Calculated properties

formula, space group, theory, result
monoclinic Ni3(PO4)2, P2_1/c, r²SCAN+U, mean atomic volume 10.9 Å³/atom
monoclinic U2HfSe6, C2/m, r²SCAN+rVV10, heat of formation -1.46 eV/atom
tetragonal Ti8Pd3Ag, P4/mmm, r2SCAN meta-GGA, heat of formation -0.34 eV/atom
monoclinic NiRu2Ir3, C2/m, r2SCAN meta-GGA, magnetization M 0.00 μB per atom
tetragonal Pd5TlAs, P4/mmm, r2SCAN meta-GGA, D(EF) with spin-orbit interaction 0.16 per eV per atom
TlAgMnBr6, P312, r²SCAN+U+rVV10, DOS(EF) 0.095 per eV per atom
rhombohedral TlV(SO4)2, R-3, r²SCAN+U, 6s orbital population per Tl atom (occupied states) 2.0; occupied Tl 6s band center relative to the valence band maximum -2.95 eV; 6p orbital population per Tl atom (occupied states) 0.4; occupied Tl 6p band center relative to the valence band maximum -4.53 eV; 3d orbital population per V atom (occupied states) 3.0; occupied V 3d band center relative to the valence band maximum -2.16 eV
monoclinic Mg4Ag5Ga2, C2/m, r2SCAN meta-GGA, 4d orbital population per Ag atom (occupied states) 9.8; occupied Ag 4d band center relative to the Fermi level -5.48 eV; 4s orbital population per Ga atom (occupied states) 1.6; occupied Ga 4s band center relative to the Fermi level -6.37 eV; 4p orbital population per Ga atom (occupied states) 3.1; occupied Ga 4p band center relative to the Fermi level -3.10 eV